DFT results

hydrogen interstitial (H_i) in the vicinity of the monolayer MoS2/a-Al2O3 interface, distance to interface 1 = 6.5 Å, in a-Al2O3, CN(O) = 1 at q = +1, CN(Al) = 2 at q = -1 by HISS (remark: one site in one model; one charge is only metastable; its depth differs with its charge; the same calculation in HSE06 missed its lab check) => Et − EV (+1/-1, ML MoS2) 2.46 eV